TiZrS₆ in Pm
functional: r²SCAN
n (E ∥ z): 2.432
refractive index for light polarized along the a axis: 2.902
index of refraction for b-polarized light: 3.219

CaO₂ in Pna2₁
functional: r²SCAN
position of the strongest infrared absorption band: 302 1/cm
integrated molar absorption coefficient of the strongest IR band: 167 km/mol
summed IR intensity ΣI_IR: 975 km/mol
highest polar longitudinal optical phonon frequency: 888 1/cm

Ca2Pm3Tl4 in P-3m1
functional: r²SCAN
electronic density of states N(EF) with SO coupling: 0.62 per eV per atom

augelite (Al₂PO₇H₃)
functional: r²SCAN
Fröhlich polaron constant α of conduction electrons: 1.95
Eb (electron polaron): 189 meV
electron polaron effective mass: 0.71 m₀
Fröhlich α (holes): 5.73
averaged LO-phonon energy ELO: 94 meV

InCs₃O₃ in P2₁/c, 300 K
functional: r2SCAN+rVV10
frequency below which phonons contribute 50% of κL in 100 nm grains: 27 1/cm
frequency below which phonons contribute 90% of κL in 100 nm grains: 162 1/cm

GaPSe₃S in P1
functional: r2SCAN and r2SCAN+rVV10
remark: signs depend on the cell's orientation
electronic contribution to the Pockels coefficient r52: -3.69 pm/V
electronic contribution to the Pockels coefficient r41: -3.72 pm/V
electronic contribution to the Pockels coefficient r63: -3.88 pm/V
electronic contribution to the Pockels coefficient r51: 2.03 pm/V
electronic contribution to the Pockels coefficient r13: 2.09 pm/V
electronic contribution to the Pockels coefficient r23: -1.94 pm/V

PbAsF₇ in P-1
functional: r2SCAN and r2SCAN+rVV10
static dielectric constant: 16.6

Sr2Ag2TeSeF2 in P4mm
functional: r²SCAN
rms vibrational amplitude of silver along a single axis at T = 298 K: 0.148 Å
rms vibrational amplitude of strontium along a single axis at T = 298 K: 0.101 Å
rms vibrational amplitude of tellurium along a single axis at T = 298 K: 0.103 Å
rms vibrational amplitude of selenium along a single axis at T = 298 K: 0.104 Å
rms vibrational amplitude of fluorine along a single axis at T = 298 K: 0.108 Å

RhGaCa₂O₅ in Cmc2₁
functional: HSE06
optical permittivity ε_opt: 4.40
index of refraction: 2.10
Δn: 0.263
normal-incidence reflectance below the band gap: 0.125
electronic contribution to the polarizability: 13.4 Å³ per formula unit

GaInCu₂Se₄ in I-4
functional: r²SCAN
mean vibrational wavenumber of the Cu sublattice: 116 1/cm
mean vibrational wavenumber of the In sublattice: 123 1/cm
mean vibrational wavenumber of the Ga sublattice: 170 1/cm
mean vibrational wavenumber of the Se sublattice: 159 1/cm

SrZnNiP₂O₈ in P-1
functional: HSE06
optical permittivity ε_opt: 2.91
index of refraction: 1.71
Δn: 0.049
normal-incidence reflectance below the band gap: 0.068
electronic contribution to the polarizability: 14.2 Å³ per formula unit

Ga₇InN₈ in Cm
functional: r²SCAN
maximum e33 over all directions: 0.80 C m⁻²
maximum longitudinal piezoelectric strain coefficient: 3.0 pC/N
largest shear piezoelectric strain coefficient: 4.7 pC/N
unsigned hydrostatic piezo coefficient dh: 0.2 pC/N
max. longitudinal piezo voltage constant g: 29.6 mV m/N
largest squared electromechanical coupling coefficient for thickness vibration: 1.7 %

Sr3InCrO6 in R-3c
functional: r2SCAN+U
rms vibrational amplitude of strontium along a single axis at T = 298 K: 0.073 Å
rms vibrational amplitude of indium along a single axis at T = 298 K: 0.065 Å
rms vibrational amplitude of chromium along a single axis at T = 298 K: 0.059 Å
rms vibrational amplitude of oxygen along a single axis at T = 298 K: 0.080 Å

ScMn2Si2 in I4/mmm
functional: GGA-PBEsol
electronic mean free path λ at T = 300 K weighted by contribution to the current: 6.8 nm
abs((j_↑ − j_↓)/(j_↑ + j_↓)): 0.0 %

orthorhombic NaClO₄, negative charge carriers (e⁻)
functional: r2SCAN with spin–orbit coupling
S (900 K, doping 1e+18 cm⁻³): -573 uV/K
S (900 K, doping 1e+19 cm⁻³): -376 uV/K
S (900 K, doping 1e+20 cm⁻³): -189 uV/K

Sn₂RbBr₅ in I4/mcm, negative charge carriers (e⁻)
functional: r2SCAN with spin–orbit coupling
S (300 K, doping 1e+18 cm⁻³): -486 uV/K
S (300 K, doping 1e+19 cm⁻³): -288 uV/K
S (300 K, doping 1e+20 cm⁻³): -100 uV/K
S (300 K, doping 1e+21 cm⁻³): -42 uV/K

Cu₅La₄BaO₁₂ in P4/m
functional: r2SCAN and HSE06
optical permittivity ε_opt: 5.13
ionic contribution to the dielectric constant: 17.1
index of refraction: 2.27
Δn: 0.084
normal-incidence reflectance below the band gap: 0.150
electronic contribution to the polarizability: 39.9 Å³ per formula unit

GaCo₄CuS₈ in F-43m, p-type conduction
functional: r2SCAN with spin–orbit coupling
remark: The undoped crystal's own electrons and holes change the coefficient by 10 μV/K or more up to 10¹⁸ per cm³ at 600 K and up to 10²⁰ at 900 K, and the second set's often at heavier doping and lower temperature too. Those values, of which some even have their sign reversed, hang on the gap, and on giving electrons and holes the same relaxation time. r2SCAN usually makes a gap too narrow. HSE06 gives these bands a gap of 1.56 eV
maximum power factor per unit relaxation time (PF/τ) at 300 K: 30 ×10¹⁰ W/(m K² s)
maximum power factor per unit relaxation time (PF/τ) at 600 K: 41 ×10¹⁰ W/(m K² s)
maximum power factor per unit relaxation time (PF/τ) at 900 K: 42 ×10¹⁰ W/(m K² s)

FeScGe in P-62m
functional: r²SCAN
remark: without LO-TO splitting
highest optical phonon frequency at Γ: 296 1/cm

Rb2(H3PO4)(SeO4) in Pc
functional: r²SCAN
static dielectric constant: 5.7

CuY₃GeS₇ in P6₃, negative charge carriers (e⁻)
functional: r2SCAN with spin–orbit coupling
maximum S²σ/τ at 300 K for abs(S) ≥ 100 μV/K: 16 ×10¹⁰ W/(m K² s)

IrSbP in P2₁/c
functional: r²SCAN
Fröhlich polaron constant α of conduction electrons: 0.472
Eb (electron polaron): 15 meV
electron polaron effective mass: 1.8 m₀
averaged LO-phonon energy ELO: 31 meV

Th3As4 in I-43d
functional: r2SCAN+rVV10
vibrational free energy F_vib at T = 50 K: 24 meV atom⁻¹
vibrational free energy F_vib at T = 100 K: 19 meV atom⁻¹
vibrational free energy F_vib at T = 200 K: -5 meV atom⁻¹
vibrational free energy F_vib at T = 298 K: -39 meV atom⁻¹
vibrational free energy F_vib at T = 600 K: -190 meV atom⁻¹
vibrational free energy F_vib at T = 1000 K: -449 meV atom⁻¹

PdSc in Pm-3m
functional: r²SCAN
temperature coefficient of resistivity at 300 K: 0.35 % per K
electrical resistivity at 77 K: 2.2 uOhm cm
8 nm wire resistivity at 300 K along the best of three axes: 16 uOhm cm
electronic mean free path λ at T = 300 K weighted by contribution to the current: 7.7 nm
Drude lifetime τD at T = 300 K: 9.9 fs
Wiedemann–Franz estimate of κe at T = 300 K: 68 W/m-K

AlAgSe₂ in P-4m2
functional: r2SCAN+rVV10 and r2SCAN
position of the strongest infrared absorption band: 321 1/cm
integrated molar absorption coefficient of the strongest IR band: 681 km/mol
summed IR intensity ΣI_IR: 981 km/mol
highest polar longitudinal optical phonon frequency: 421 1/cm

CoGa2Se4 in I-4
functional: r2SCAN and PBEsol+U
position of the strongest infrared absorption band: 245 1/cm
integrated molar absorption coefficient of the strongest IR band: 396 km/mol
summed IR intensity ΣI_IR: 1156 km/mol
highest polar longitudinal optical phonon frequency: 268 1/cm

Mo₂La₂O₉ in P1, negative charge carriers (e⁻)
functional: HSE06 with spin–orbit coupling
remark: The electrons are so heavy that they may hop rather than move in bands, which the calculation assumes
maximum power factor per unit relaxation time (PF/τ) at 300 K: 6.3 ×10¹⁰ W/(m K² s)
maximum power factor per unit relaxation time (PF/τ) at 600 K: 6.7 ×10¹⁰ W/(m K² s)
maximum power factor per unit relaxation time (PF/τ) at 900 K: 6.3 ×10¹⁰ W/(m K² s)

CaSnO2S in P4mm, at 300 K
functional: r²SCAN
size of cubic forces relative to harmonic forces in per cent for classical thermal motion: 17
four-phonon percentage of the total scattering rate of heat-carrying phonons: 5
wave-like tunneling share of κL in percent: 1

CdCu₂SiTe₂S₂ in C2, 300 K
functional: r²SCAN
phonon thermal conductivity (κph): 3.7 W/m-K
κ_lat without phonon-isotope scattering: 3.8 W/m-K
κ_lat (grain size 100 nm): 1.7 W/m-K
lattice component of thermal diffusivity: 2.3 mm²/s
isochoric heat capacity per unit volume: 1.65 MJ/(m³ K)
heat-capacity-weighted anharmonic phonon linewidth as a percentage of frequency: 2.7

α-GaGeTe
functional: r2SCAN+rVV10
vibrational free energy F_vib at T = 50 K: 28 meV atom⁻¹
vibrational free energy F_vib at T = 100 K: 22 meV atom⁻¹
vibrational free energy F_vib at T = 200 K: -1 meV atom⁻¹
vibrational free energy F_vib at T = 298 K: -35 meV atom⁻¹
vibrational free energy F_vib at T = 600 K: -181 meV atom⁻¹
vibrational free energy F_vib at T = 1000 K: -436 meV atom⁻¹

ZrCu₂Ca₂S₅ in C2/m
functional: r²SCAN
vibrational free energy F_vib at T = 50 K: 35 meV atom⁻¹
vibrational free energy F_vib at T = 100 K: 31 meV atom⁻¹
vibrational free energy F_vib at T = 200 K: 14 meV atom⁻¹
vibrational free energy F_vib at T = 298 K: -14 meV atom⁻¹
vibrational free energy F_vib at T = 600 K: -141 meV atom⁻¹
vibrational free energy F_vib at T = 1000 K: -368 meV atom⁻¹

CsB₃O₅ in P2₁2₁2₁
functional: r²SCAN
gravimetric heat capacity at constant volume (298 K): 0.498 J/(g K)